First-principles data

Crystal & Space group & Theory & Formation energy [eV per atom] & experiment \\
\hline
gamma-InSe & R3m & DFT-LDA & -0.5 & formation enthalpy = -118 kJ/mol (rhombohedral, 298 K) \\
Cr3Si-type Mo3Al & - & r²SCAN+D4 & -0.3 & - \\